When monoclinic (P21/c) Hf0.25Zr0.75O2 with uncompensated vacancies on 6.25% of the O sites (stress-free, one quasi-random Zr24Hf8O60 cell) is calculated with r²SCAN+rVV10 (remark: not checked against measurements), the smallest pseudocubic lattice constant is 5.102 Å, the second-longest pseudocubic lattice parameter is 5.222 Å and the pseudocubic long-axis length is 5.250 Å.